DFT results

amorphous SiO2 with 4.1 OH per nm², reaction [C11H19O2]* + Ru(EtCp)2 → EtCp* + [C11H19O2]Ru(EtCp) (Ru(EtCp)2 = bis(ethylcyclopentadienyl)ruthenium) at a full inhibitor layer of 2,2,6,6-tetramethyl-3,5-heptanedione (enol) (bound by Hthd + OH* → C11H19O2* + H2O; 1.4 per nm²), 1.45 nm² cell, gas at 10 Pa | transition-state theory on optB88-vdW//r2SCAN+rVV10 (remark: not checked against measurements; a structure isn't fully relaxed; from a constrained structure, not a true saddle; one patch of a glass that a learned potential made; the final products' energy is unknown; the reference layer relaxed to a lower form; the slab has a lower form; with estimated vibrations) | common logarithm of the net per-site reaction rate in s⁻¹ at 150 °C, competition from other reactions ignored: -85.1 | common logarithm of the net per-site reaction rate in s⁻¹ at 250 °C, competition from other reactions ignored: -69.5 | common logarithm of the net per-site reaction rate in s⁻¹ at 350 °C, competition from other reactions ignored: -58.8
amorphous Si3N4 with surface densities of 4.3 NH2 and 4.3 NH per nm², reaction N-H* + HfCl4 → N-HfCl3* + HCl at a full inhibitor layer of butylamine (bound by BuNH2 → C4H11N*; 1.7 per nm²), less one molecule per cell,, in-plane cell area 1.16 nm², pressure of the gas 10 Pa | transition-state theory on ωB97M-V//r2SCAN+rVV10 (remark: not checked against measurements; from a constrained structure, not a true saddle; its edge-sharing tetrahedra may be unusually reactive; one patch of a glass that a learned potential made; the products lie above the transition state; the slab has a lower form; with estimated vibrations) | common logarithm of the net per-site reaction rate in s⁻¹ at 150 °C, competition from other reactions ignored: -3.5 | common logarithm of the net per-site reaction rate in s⁻¹ at 250 °C, competition from other reactions ignored: 0.3 | common logarithm of the net per-site reaction rate in s⁻¹ at 350 °C, competition from other reactions ignored: 2.9
bare Ru(0001), reaction Ru(dmpd)2 → C14H21Ru* + H* (by C-H scission; Ru(dmpd)2 = bis(2,4-dimethylpentadienyl)ruthenium) at a full inhibitor layer of (dimethylamino)trimethylsilane (bound by SiMe3(NMe2) → SiC5H14N* + ½ H2; 1.9 per nm²), 1.57 nm² cell, gas at 10 Pa | transition-state theory on r2SCAN+rVV10 (remark: not checked against measurements; an unconfirmed saddle; assumes that the H is carried off; the inhibitors move aside, over an unknown barrier; with estimated vibrations) | common logarithm of the net per-site reaction rate in s⁻¹ at 150 °C, competition from other reactions ignored: -5.7 | common logarithm of the net per-site reaction rate in s⁻¹ at 250 °C, competition from other reactions ignored: -5.2 | common logarithm of the net per-site reaction rate in s⁻¹ at 350 °C, competition from other reactions ignored: -4.8
amorphous HfO2 surface bearing 6.7 OH groups per nm², reaction [C4H9S]* + HfCp2Me2 → Me* + [C4H9S]Hf(C5H5)2Me (HfCp2Me2 = bis(cyclopentadienyl)dimethylhafnium) at a full inhibitor layer of butanethiol (bound by BuSH + OH* → C4H9S* + H2O; 3.3 per nm²), less one molecule per cell,, in-plane cell area 1.19 nm², pressure of the gas 10 Pa | transition-state theory on ωB97M-V//r2SCAN+rVV10 (remark: not checked against measurements; an unconfirmed saddle; one patch of a glass that a learned potential made; with estimated vibrations) | common logarithm of the net per-site reaction rate in s⁻¹ at 150 °C, competition from other reactions ignored: -14.0 | common logarithm of the net per-site reaction rate in s⁻¹ at 250 °C, competition from other reactions ignored: -10.4 | common logarithm of the net per-site reaction rate in s⁻¹ at 350 °C, competition from other reactions ignored: -8.0
amorphous Al2O3 surface bearing 7.2 OH groups per nm², reaction [C5H9O2]* + Mo(CO)6 → [C5H9O2]Mo(CO)5* + CO at a full inhibitor layer of pivalic acid (bound by tBuCOOH + OH* → C5H9O2* + H2O; 3.6 per nm²), in-plane cell area 1.11 nm², pressure of the gas 10 Pa | transition-state theory on optB88-vdW//r2SCAN+rVV10 (remark: not checked against measurements; one patch of a glass that a learned potential made; the slab has a lower form; with estimated vibrations) | common logarithm of the net per-site reaction rate in s⁻¹ at 150 °C, competition from other reactions ignored: -16.5 | common logarithm of the net per-site reaction rate in s⁻¹ at 250 °C, competition from other reactions ignored: -13.4 | common logarithm of the net per-site reaction rate in s⁻¹ at 350 °C, competition from other reactions ignored: -11.3
amorphous TiO2 surface bearing 4.1 OH groups per nm², reaction O-[C5H13O2Si]* + Hf(NMe2)4 → O-Hf(NMe2)3* + [C5H13O2Si]NMe2* (Hf(NMe2)4 = tetrakis(dimethylamido)hafnium) at a full inhibitor layer of trimethoxy(propyl)silane (bound by Si(nPr)(OMe)3 + H* → SiC5H13O2* + CH4O; 2.0 per nm²), less one molecule per cell,, in-plane cell area 1.46 nm², pressure of the gas 10 Pa | transition-state theory on optB88-vdW//r2SCAN+rVV10 (remark: not checked against measurements; an unconfirmed saddle; one patch of a glass that a learned potential made; other bonds change too; the product can fall back, so it assumes a further step that takes 1 s; with estimated vibrations) | common logarithm of the net per-site reaction rate in s⁻¹ at 150 °C, competition from other reactions ignored: -9.5 | common logarithm of the net per-site reaction rate in s⁻¹ at 250 °C, competition from other reactions ignored: -11.0 | common logarithm of the net per-site reaction rate in s⁻¹ at 350 °C, competition from other reactions ignored: -12.3
bare W(110) surface, reaction Hf(OiPr)4 → Hf(OiPr)3* + OiPr* (Hf(OiPr)4 = tetraisopropoxohafnium) at a full inhibitor layer of aniline (bound by aniline → C6H6N* + ½ H2; 2.0 per nm²), less one molecule per cell,, in-plane cell area 1.48 nm², pressure of the gas 10 Pa | transition-state theory on rev-vdW-DF2//r2SCAN+rVV10 (remark: not checked against measurements; an unconfirmed saddle; the product can fall back, so it assumes a further step that takes 1 s; with estimated vibrations) | common logarithm of the net per-site reaction rate in s⁻¹ at 150 °C, competition from other reactions ignored: -6.9 | common logarithm of the net per-site reaction rate in s⁻¹ at 250 °C, competition from other reactions ignored: -5.6 | common logarithm of the net per-site reaction rate in s⁻¹ at 350 °C, competition from other reactions ignored: -4.7